First-principles data

Compound & Symmetry & Case & Theory & O–B nearest-neighbour bond length for charge 0 [Å] \\
\hline
B$_4$C (boron carbide) & #8 & interstitial oxygen (O$_{i}$) & hybrid DFT (HSE06) & 1.38 \\